Calculations on monoclinic Hf1 Pt2 S10 Ta2 (C2/m) (under biaxial strain of +4.5% in the (001) plane, other dimensions fixed) with BEEF-vdW yield a near-Fermi-level density of states (DOS, window half-width ≈ 0.4 eV) of 0.355 states/eV per atom.
Calculations on trigonal Hf1 Mn1 O9 Sr3 Ti1 (P3m1) (in the unit cell of Ba3HfTiMnO9) with mBJ yield a computed bandgap of 2.5 eV.
With PBEsol, we obtain for CaCoS2O8 (C2/m) (+1% uniaxial strain along [100]) a magnetic moment of 0.2 μB per atom.
Calculations on trigonal C2 Ga2 Mn1 Mo3 (P3m1) with PET-OMat-S (machine-learned potential) yield a formation energy of -0.2 eV/atom.
With r2SCAN+D3(BJ), we obtain for rhombohedral C1 I1 N1 (R3m) a formation energy of 0.4 eV/atom. Measurements on it find a formation enthalpy of 166.2 kJ/mol (298 K).
Calculations on guanajuatite (bismuth selenide) (shear strain of +2.25% between the [010] and [001] directions) with SG4 yield a computed smallest valence-to-conduction band gap at the same k-point of 0.934 eV. Measurements on unstrained Bi2Se3 (R-3m) find a band gap of 0.3 eV (298 K).
With PBEsol, we obtain for cubic Ag1 F3 Na1 (Pm-3m) a bulk modulus K of 70 GPa.
With r2SCAN, we obtain for orthorhombic Co3 Ge1 Ni3 Si5 (Pmm2) ((001)-plane biaxial strain: -1.5%) a magnetic moment of 0.1 μB per atom.
With r2SCAN, we obtain for rhombohedral Rb3 Se1 Ta1 Te3 (R3m) a cell volume per atom of 42 Å^3/atom.
With PBEsol, we obtain for orthorhombic Cd1 Mg1 Te2 (Amm2) (+3% uniaxial strain parallel to [010]) a threshold energy for strong absorption (10 per micrometer) of 2.413 eV, an optical reflectivity at a wavelength of 589 nm of 27.56 %, a n(589 nm) of 3.194, a k (589 nm) of 0.219, a n(193 nm) of 1.137 and a k (193 nm) of 2.402.
Calculations on tetragonal Ge1 O4 Ti1 (I-4) with r2SCAN yield a bulk modulus K of 11 GPa.
With PBEsol, we obtain for triclinic In1 P1 S3 Se1 (P1) a transverse sound velocity vt of the polycrystalline aggregate of 1.831 km s⁻¹ and an elastic Debye temperature θD of 207.8 K.
Calculations on trigonal Au2 Ca1 La1 Pb2 (P-3m1) with vdW-DF3-opt1 yield a near-Fermi-level density of states (DOS, window half-width ≈ 0.2 eV) of 0.394 states/eV per atom.
With PET-OMAD-S (machine-learned potential), we obtain for trigonal Au4 Ba3 Sr1 (P3m1) (in the unit cell of SrCa3Au4) a polycrystalline shear modulus in the Voigt-Reuss-Hill approximation of 10.77 GPa, a Young's modulus E in the Hill approximation of 28.35 GPa, a C11 of 90.08 GPa, a C12 of 66.18 GPa, a C13 of 20.95 GPa and a C33 of 9.38 GPa.
Calculations on orthorhombic C6 Hf1 Ta6 V2 (Immm) ((010)-plane biaxial strain: -3.6%) with SG4 (remark: doubtful: the average over energy may be far from the value at the Fermi level itself, and can even change the other way) yield a near-Fermi-level density of states (DOS, window half-width ≈ 0.4 eV) of 0.440 states/eV per atom.
With r2SCAN+SOC, we obtain for trigonal Ga2 Pd1 Pt3 Y2 (P3m1) a cell volume per atom of 19 Å^3/atom.
With r2SCAN, we obtain for cubic Ca1 O8 Sr1 Y4 (F-43m) ((001)-plane biaxial strain: -2.4%) an electron band mass of 0.50 mₑ.
With PBEsol, we obtain for Cd4SSe3 (P3m1) a unit-cell parameter a of 4.262 Å, a cell length c of 13.91 Å, a crystal density of 5.452 g/cm^3 and a ⟨dNN⟩ of 2.593 Å.
Calculations on orthorhombic H1 I1 Mn1 O1 (Pmc21) ((010)-plane biaxial strain: -2%) with PBEsol yield a cell volume per atom of 16 Å^3/atom.
Calculations on tetragonal Cd3 Pd18 Ta2 Zn1 (I4mm) with PET-OMAD-S (machine-learned potential) yield a softest optical mode frequency at q = 0 (negative if unstable) of 61.74 cm-1.
With PBEsol, we obtain for HfRu4Zn2Ge (P4/mmm) a C33 of 314.8 GPa, a C44 of 122.7 GPa, a VRH Poisson's ratio of 0.307, a speed of sound (longitudinal, polycrystalline) of 5.482 km s⁻¹, a transverse sound velocity vt of the polycrystalline aggregate of 2.893 km s⁻¹ and an elastic Debye temperature θD of 399.2 K.
Calculations on orthorhombic Cu2 Ge3 Rh1 Sc3 (Amm2) with PBEsol yield a formation energy of -0.8 eV/atom.
Calculations on orthorhombic Mo3 Nb3 W2 (Immm) with PBEsol yield a formation energy of -0.1 eV/atom.
Calculations on cubic Co2 Mg1 Ta1 (Fm-3m) with MN12-SX yield a magnetic moment of 0.2 μB per atom.